Simulation summary

Ge$_2$VO$_6$ (C2/c)
functional: r2SCAN+U, with HSE06's ε∞
static k value: 14.9

SrLaMnTaO$_6$ (Pc)
functional: r2SCAN+U
mean atomic volume: 13.3 Å3/atom

Ba$_4$Nb$_{25}$O$_{40}$ (P2/m), (001) surface
functional: r²SCAN
surface energy γ: 0.70 J/m²

barium cadmium tantalate (Ba$_3$CdTa$_2$O$_9$) (P-3m1), temperature: 300, mass of: Cd, mass: 24.3
functional: Boltzmann equation in r2SCAN, with Cd's mass set to 24.3
relative coherence contribution to the lattice thermal conductivity at room temperature (BTE, r2SCAN, one element's mass changed): 24.00 %
relative weight of four-phonon processes in the scattering of heat-conducting phonons at room temperature after changing the mass of one atomic species (r2SCAN Boltzmann transport): 20.0 %
mean free path Λ$_{50}$ at which the normalized cumulative κ$_{lat}$ reaches 0.5 (r²SCAN BTE, one element's mass modified, T = 300 K): 2.8 nm
κ$_L$ along a at room temperature (BTE, r2SCAN, one element's mass modified): 2.56 W/(m K)
b-axis lattice thermal conductivity at room temperature (BTE, r2SCAN) with the atomic mass of one element changed: 2.56 W/(m K)
r²SCAN Boltzmann transport lattice thermal conductivity κ$_{lat}$ along c at room temperature with an artificial mass for one element: 1.62 W/(m K)

Sr$_2$IrGa (Amm2)
functional: r²SCAN
current spin polarization (I$_{maj}$ − I$_{min}$)/(I$_{maj}$ + I$_{min}$): 0.00 %
lowest intraband plasma frequency over all polarization directions: 2.00 eV
largest principal value of the plasma frequency tensor: 3.63 eV
resistivity scaling figure of merit ρ$_0$ × λ: 29.7 10⁻¹⁶ Ω m²
ρ × λ (best axis): 22.0 10⁻¹⁶ Ω m²
resistivity times electron mean free path along the axis where the product is largest: 51.0 10⁻¹⁶ Ω m²

B2 FeCo (Pm-3m)
functional: revTPSS
crystal density: 8.63 g/cc
total density of states (TDOS) at E$_F$: 0.62 per eV per atom
experimental value: density 8.2 g/cm³ (wairauite)

Tl2MgSnTe4 (I-42m), gap: HSE06, wavelength: 589, thickness: 500
functional: an independent-particle absorption spectrum with spin-orbit coupling (r2SCAN, with HSE06's shift)
calculated absorption onset relative to the band gap with spin–orbit coupling: 0.60 eV
refractive index n at 589 nm (with SOC): 4.07
Δn (589 nm, with SOC): 0.487

AuScS2 (R-3m), (01-12) surface
functional: r²SCAN
ionization potential (IP): 5.95 eV

Sc$_2$CuSi$_3$ (Fmmm)
functional: r²SCAN
crystal density: 4.00 g/cc
decomposition energy (negative if stable): 17 meV per atom
cohesive energy: 4.97 eV atom⁻¹
total density of states (TDOS) at E$_F$: 0.29 per eV per atom

CaGaAlSe$_4$ (I-4)
functional: r2SCAN+rVV10
formation enthalpy: -1.24 eV atom⁻¹

Li2PdIn (F-43m)
functional: r²SCAN
ratio of the second-largest to the largest principal plasma energy: 1
solar absorptance of a flat surface: 17 %
T$_{vis}$ (daylight, 10 nm thick film): 59 %
quasi-static Q$_{LSPR}$ (−ε$_1$/ε$_2$) at 532 nm: 2.89
reflectance at 532 nm: 81 %
ΔR between polarizations at 532 nm: 0 points

TiNbN$_2$ (P4/mmm)
functional: r²SCAN
lowest plasma energy E$_p$ over electric-field directions: 9.13 eV
ratio of the second-largest to the largest principal plasma energy: 1
solar absorptance of a flat surface: 14 %
T$_{vis}$ (daylight, 200 nm thick film): 0.00 %
quasi-static Q$_{LSPR}$ (−ε$_1$/ε$_2$) at 555 nm: 3.65
reflectance at 555 nm: 87 %

NbVO$_5$ (Pnma), (100) surface
functional: r2SCAN+rVV10
ionization potential (IP): 8.56 eV

Sn$_2$GeO$_6$ (P4$_2$/mnm), temperature: 300
functional: HSE
lattice thermal conductivity along the c axis at room temperature (BTE, HSE06): 33.43 W/(m K)

Ce$_4$Fe$_3$B$_6$ (R-3m)
functional: r²SCAN
mean atomic volume: 13.8 Å3/atom

BeZnPb$_2$As$_4$ (I-4)
functional: r²SCAN
formation enthalpy: -0.11 eV atom⁻¹

Sr2MgAs2 (Ibam)
functional: r2SCAN+rVV10
formation enthalpy: -1.25 eV atom⁻¹

MgGaF$_5$ (C222$_1$)
functional: r²SCAN
r2SCAN Boltzmann-transport lattice thermal conductivity κ$_l$ along the best-conducting direction at room temperature: 6.96 W/(m K)

SrIn$_2$P$_2$ (P6$_3$/mmc)
functional: AMSET without the carriers' screening of phonons (r2SCAN's bands fitted to HSE06's, with spin-orbit coupling)
AMSET-calculated electron mobility μ$_e$ at 600 K: 283 cm²/Vs
maximum n-type power factor at 600 K (AMSET): 37.9 μW/(cm K²)
AMSET thermopower at n = 10¹⁹ cm⁻³ and T = 600 K: -166 μV/K
maximum figure of merit zT under electron doping at 600 K using an assumed lattice thermal conductivity: 0.51
AMSET electron mobility along the second-best axis at 600 K: 258 cm²/Vs
Fröhlich scattering rate for electrons in the pristine material at 600 K: 42.8 per ps

PtSbP (Pbca)
functional: HSE06+D3
formation enthalpy: -0.67 eV atom⁻¹

ordered ZnTe$_{0.875}$Se$_{0.125}$ (F-43m)
functional: an independent-particle absorption spectrum (r2SCAN, shifted to HSE06's gap)
calculated blueshift of the optical absorption onset from the electronic band gap: 0.08 eV

RhZn$_7$ (Fm-3m)
functional: r2SCAN, from the optical spectrum
intraband plasma frequency: 6.62 eV

Li$_4$TeO$_5$ (P-1)
functional: r2SCANh, of the electrons alone, at long wavelengths
birefringence: 0.074
refraction index: 1.761

tetragonal silver indium disulfide
functional: PBEsol-1/2
difference between the minimum direct gap and the fundamental gap in PBEsol-1/2: 0.00 eV

ordered Mg$_{0.125}$Zn$_{0.875}$O (P3m1)
functional: AMSET without the carriers' screening of phonons (r2SCAN's bands fitted to HSE06's, with spin-orbit coupling)
Fröhlich scattering fraction for holes in the impurity-free crystal at 900 K: 92 %
thermoelectric power factor (PF) anisotropy ratio, best/worst axis, with hole doping optimized for the best axis (AMSET, T = 900 K): 1.0
peak thermoelectric power factor (PF) for holes along the most favorable axis calculated with AMSET at 900 K: 6.9 μW/(cm K²)
p-type conductivity at p = 10¹⁹ cm⁻³ and 900 K (AMSET): 2 S/cm
AMSET-calculated mobility at 900 K for a hole concentration of 10¹⁹ cm⁻³: 1 cm²/Vs

Hf$_3$Te$_2$ (I4/mmm)
functional: optB86b-vdW
calculated energy band gap: 0.00 eV

ordered Hg$_{0.5}$Cd$_{0.5}$Te$_{0.5}$Se$_{0.5}$ (R3m), element: Hg
functional: r2SCAN+rVV10, harmonic
square root of the one-axis MSD of mercury atoms at 298 K calculated with the r²SCAN functional: 0.218 angstrom

chalcopyrite silver aluminum disulfide
functional: Boltzmann equation in r2SCAN
coherence fraction κ$_C$/(κ$_P$ + κ$_C$) at room temperature from r2SCAN BTE calculations: 15.36 %
highest-to-lowest directional ratio of lattice thermal conductivity κ$_l$ at room temperature obtained by solving the BTE with r2SCAN force constants: 1.06
minimum over directions of the lattice thermal conductivity κ$_l$ at room temperature from r2SCAN Boltzmann transport: 1.08 W/(m K)
mean relative phonon linewidth at room temperature (r2SCAN): 4.2 %
mean phonon thermal conductivity at room temperature calculated with the r2SCAN functional: 1.12 W/(m K)

Ag₂MgSiTe₄ (I4̄, #82), temperature: 600, bands: hse06, carriers: electrons, doping: 19
functional: r2SCAN's bands fitted to HSE06's (with spin-orbit coupling)
input bandgap (HSE06+SOC): 1.55 eV

Ba2ZnTeO6 (Fm-3m)
functional: an optimally tuned hybrid (PBE-based, with a spin-orbit correction)
calculated direct–fundamental bandgap difference (optimally tuned hybrid functional): 0.00 eV

Sr$_3$CeS$_7$ (Imm2)
functional: derived from AMSET without the carriers' screening of phonons (r2SCAN's bands fitted to HSE06's, with spin-orbit coupling), and from the phonons' Boltzmann equation (r2SCAN+rVV10)
peak n-type ZT at room temperature with the calculated lattice thermal conductivity: 0.015

TmPt$_7$Sn$_2$ (I4/mmm)
functional: r²SCAN
mean atomic volume: 18.3 Å3/atom